Calculated properties

* MgAuGa intermetallic [P-62m, hexagonal], temperature: 800: PET-MAD, by classical dynamics at 300 K linear CTE at 300 K (MD, universal potential) 21.5 ×10⁻⁶ K⁻¹